Computed values

1. P-for-Ge substitution at plane 4, site 3 (2 Ge + 2 Si coordination) in a-Ti0.50(Si,Ge)0.50-on-Si0.5Ge0.5 contact sample 22: r²SCAN (VASP, unrelaxed) segregation energy relative to the bulk -0.2 eV, shift in the Schottky barrier for electrons -0.650 eV
2. boron dopant at void site 1, surrounded by 2 Ti and 4 Si atoms, in an amorphous Ti0.50Si0.50 contact layer on silicon (wide sample 8): r²SCAN (VASP, relaxed) segregation energy relative to the bulk -0.46 eV, shift in the Schottky barrier for electrons 0.014 eV, extra volume due to the impurity atom 4.91 Å3
3. P substituting for Si in plane 2 (site 1, 4 Si neighbors) at the a-Ti0.50Si0.50/Si interface, sample 14: HSE06 with spin–orbit coupling segregation energy relative to the bulk -0.85 eV, shift in the Schottky barrier for electrons -0.110 eV
4. carbon dopant occupying void site 3, next to 1 Ti and 2 Ge atoms, in the amorphous layer of a-Ti0.50(Si,Ge)0.50/Si0.5Ge0.5 contact sample 4: r²SCAN (VASP, relaxed, k points: 4) segregation energy relative to the bulk -1.21 eV, shift in the Schottky barrier for electrons -0.013 eV, extra volume due to the impurity atom 1.57 Å3
5. boron interstitial at site 2, 1-fold coordinated by titanium, in an amorphous Ti0.33(Si,Ge)0.67 contact layer on Si0.5Ge0.5 (sample 4): HSE06 with spin–orbit coupling segregation energy relative to the bulk -0.27 eV, shift in the Schottky barrier for electrons 0.04 eV
6. Ga for Si in plane 3 (site 4, with 4 Si as neighbours) at a contact of amorphous Co0.50Si0.50 on Si, sample 3: HSE06 with spin–orbit coupling segregation energy relative to the bulk -0.55 eV, shift in the Schottky barrier for electrons 0.600 eV
7. substitutional S on Si site 1 (3 Ge and 1 Si neighbors) in layer 3 of the a-Ti0.33(Si,Ge)0.67/Si0.5Ge0.5 interface (sample 4): r²SCAN (VASP, relaxed, k points: 4) segregation energy relative to the bulk -1.09 eV, shift in the Schottky barrier for electrons -0.483 eV, extra volume due to the impurity atom 1.31 Å3
8. B substituting for Si in plane 1 (site 1, 4 Si neighbors) at the a-Y0.33Si0.67/Si interface, sample 4: HSE06 with spin–orbit coupling segregation energy relative to the bulk -0.24 eV, shift in the Schottky barrier for electrons 0.335 eV
9. Se substituting for Si on the film side of the interface between Si and amorphous Ti0.50Si0.50 (sample 8, site 13, coordinated by 6 Ti and 1 Si): r²SCAN (VASP, unrelaxed, k points: 2) segregation energy relative to the bulk -2.47 eV, shift in the Schottky barrier for electrons -0.025 eV
10. B substituting for Si in plane 4 (site 1, 4 Si neighbors) at the a-Ni0.50Si0.50/Si interface, sample 1: HSE06 with spin–orbit coupling segregation energy relative to the bulk -0.61 eV, shift in the Schottky barrier for electrons 0.699 eV
11. In substituting for Ge in the amorphous Ti0.50(Si,Ge)0.50 contact film on Si0.5Ge0.5 (site 15 with 5 Ti, 2 Ge and 2 Si neighbors, wide sample 4): r²SCAN (VASP, unrelaxed, spin orbit: False) segregation energy relative to the bulk -0.3 eV, shift in the Schottky barrier for electrons 0.004 eV
12. Al for Si in plane 3 (site 1, with 4 Si as neighbours) at a contact of amorphous Ti0.50Si0.50 on Si, sample 2: HSE06 with spin–orbit coupling segregation energy relative to the bulk -1.35 eV, shift in the Schottky barrier for electrons 0.280 eV
13. Sn substituting for Si in plane 3 (site 1, 4 Si neighbors) at the a-Mo0.33Si0.67/Si interface, sample 3: r²SCAN (VASP, relaxed, force limit: 0.01, spin orbit: False) segregation energy relative to the bulk 0.15 eV, shift in the Schottky barrier for electrons -0.091 eV, extra volume due to the impurity atom 5.97 Å3
14. As for Si in plane 5 (site 2, with 3 Ge and 1 Si as neighbours) at a contact of amorphous Ni0.50(Si,Ge)0.50 on Si0.5Ge0.5, sample 4: HSE06 with spin–orbit coupling segregation energy relative to the bulk -0.73 eV, shift in the Schottky barrier for electrons -1.065 eV
15. Sn substituting for Si in plane 3 (site 4, 4 Si neighbors) at the a-Ti0.50Si0.50/Si interface, sample 14: HSE06 with spin–orbit coupling segregation energy relative to the bulk -0.08 eV, shift in the Schottky barrier for electrons -0.01 eV
16. As substituting for Si in plane 2 (site 1, 4 Si neighbors) at the a-Ni0.50Si0.50/Si interface, sample 3: r²SCAN (VASP, relaxed) segregation energy relative to the bulk -0.91 eV, shift in the Schottky barrier for electrons -0.547 eV, extra volume due to the impurity atom 2.15 Å3